Within r²SCAN with semicore states, an amorphous mixed oxide of indium, gallium and zinc in the atomic proportions 1:3:2 (defect-free) (remark: such values missed their lab check, which had only other elements; a learned potential made the glass) is found to have a mean size of the quadrupole coupling C_Q of ¹¹⁵In (mean over 8 quenched samples) of 227 MHz, a mean size of the quadrupole coupling C_Q of ¹¹⁵In (lowest of 8 quenched samples) of 194 MHz, a mean size of the quadrupole coupling C_Q of ¹¹⁵In (highest of 8 quenched samples) of 275 MHz and a scatter (1σ) of the mean size of the quadrupole coupling C_Q of ¹¹⁵In (over 8 quenched samples) of 24 MHz.
The 12 In atoms in amorphous mixed oxide of indium, gallium and zinc in the atomic proportions 1:4:1 (defect-free, quenched sample 4) was studied in LAK on r²SCAN geometries (remark: such values missed their lab check, which had only other elements; a learned potential made the glass), where its mean size of the quadrupole coupling C_Q of ¹¹⁵In (over all) equals 199 MHz, its mean size of the quadrupole coupling C_Q of ¹¹⁵In (over the 3 bonded to 5 O) equals 244 MHz and its mean size of the quadrupole coupling C_Q of ¹¹⁵In (over the 9 bonded to 6 O) equals 184 MHz.
indium zinc oxide (amorphous, 1 In per 3 Zn) (defect-free) was studied in LAK on r²SCAN geometries (remark: such values missed their lab check, which had only other elements; a learned potential made the glass), where its mean size of the quadrupole coupling C_Q of ¹¹⁵In (mean over 7 quenched samples) equals 187 MHz, its mean size of the quadrupole coupling C_Q of ¹¹⁵In (lowest of 7 quenched samples) equals 178 MHz, its mean size of the quadrupole coupling C_Q of ¹¹⁵In (highest of 7 quenched samples) equals 198 MHz and its scatter (1σ) of the mean size of the quadrupole coupling C_Q of ¹¹⁵In (over 7 quenched samples) equals 8 MHz.
The 24 In atoms in amorphous mixed oxide of indium, gallium and zinc in the atomic proportions 2:3:1 (defect-free, quenched sample 4) was studied in r²SCAN with semicore states (remark: such values missed their lab check, which had only other elements; a learned potential made the glass), where its mean size of the quadrupole coupling C_Q of ¹¹⁵In (over all) equals 238 MHz, its mean size of the quadrupole coupling C_Q of ¹¹⁵In (over the 17 bonded to 5 O) equals 243 MHz and its mean size of the quadrupole coupling C_Q of ¹¹⁵In (over the 6 bonded to 6 O) equals 206 MHz.